Calculated properties

Ag8Cu7Al [P3m1]; PET-OMat-S (machine-learned potential); V/N: 15.2 Å3/atom
AlCu₄Co₃ [P3m1, No. 156]; PBEsol; electronic density of states near the Fermi level (within about 0.2 eV): 0.625 states/eV per atom; spin polarization near the Fermi level: -47.00 %; largest atomic spin magnetic moment: 1.617 μ_B
Pb₂GaMn₂ [P4/m, No. 83]; PBE; magnetic moment per atom: 1.47 μB per atom
HfTe2 [P63/mmc]; rVV10; calculated band gap E_g: 0.00 eV